Calculations on In6PAs5 [P3m1] with PBEsol yield a lowest optical-branch frequency at the BZ center (negative for an imaginary mode) of 27.62 cm⁻¹. Calculations on rutile magnesium fluoride [P42/mnm] with revPBE yield a lowest optical-branch frequency at the BZ center (negative for an imaginary mode) of 84.73 cm⁻¹. Calculations on AuPdGa2 [Fm-3m] with PBE yield a lowest optical-branch frequency at the BZ center (negative for an imaginary mode) of 79.27 cm⁻¹. With PET-MAD-S 1.6 (machine-learned potential), we obtain for Cd5Mg5S2Se8 [Cm] a lowest optical-branch frequency at the BZ center (negative for an imaginary mode) of 28.05 cm⁻¹.